formula  symmetry  theory  result
Sc3Ge4  Cmcm, No. 63  r2SCAN meta-GGA  density 5.32 g/cm³; energy above competing phases 25 meV/atom; cohesive energy 4.68 eV/atom; states at Fermi level 0.30 per eV per atom
Y2SiTe  I41/amd  r2SCAN+rVV10  density 5.09 g/cm³; energy above competing phases 65 meV/atom; cohesive energy 5.26 eV/atom; states at Fermi level 0.13 per eV per atom
Nb18Ga11Sn  C2, No. 5  r2SCAN meta-GGA  density 8.33 g/cm³; energy above competing phases 20 meV/atom; cohesive energy 5.42 eV/atom; states at Fermi level 0.36 per eV per atom
CaF  P4/nmm, No. 129  r2SCAN+rVV10  density 2.30 g/cm³; energy above competing phases 45 meV/atom; cohesive energy 4.72 eV/atom; states at Fermi level 0.27 per eV per atom
Mg8Al  C2/m, No. 12  r2SCAN+rVV10  density 1.89 g/cm³; energy above competing phases 19 meV/atom; cohesive energy 2.02 eV/atom; states at Fermi level 0.39 per eV per atom
Li2CoAlO4  C2/m, No. 12  r2SCAN+rVV10  density 4.31 g/cm³; energy above competing phases 0 meV/atom; cohesive energy 5.33 eV/atom
Sr3TeO6  P2_1/c, No. 14  r2SCAN+rVV10  density 5.48 g/cm³; energy above competing phases 11 meV/atom; cohesive energy 5.17 eV/atom
TbThNi2  Amm2, No. 38  r2SCAN meta-GGA  density 10.26 g/cm³; energy above competing phases -18 meV/atom; states at Fermi level 0.88 per eV per atom